Calculated properties

Crystal; System; Functional; Remark; Result
vacant O site with NH introduced, near the interface of amorphous SiO2 on amorphous InGaZnO4; a-SiO2 side of interface 1, d = 5.6 Å; TASK; "one site in one model; the same calculation in HSE06 missed its lab check"; +1/0 CTL referenced to the VBM of amorphous InGaZnO4 0.31 eV
an O vacancy with added S near the interface of amorphous Al2O3 on amorphous InGaZnO4; 2.0 Å into the amorphous Al2O3 from interface 1; HISS; "one site in one model; the same calculation in HSE06 missed its lab check"; +2/0 CTL referenced to the VBM of amorphous InGaZnO4 2.67 eV